Computed values

amorphous SiO2 surface with a Si-CH3 density of 4.1 nm⁻², aniline adsorbed, 1.45 nm² periodic slab model | optB88-vdW//r2SCAN+rVV10 (remark: not checked against measurements; one patch of a glass that a learned potential made; the slab may have a lower form) | molecular adsorption energy (negative if bound) -1.04 eV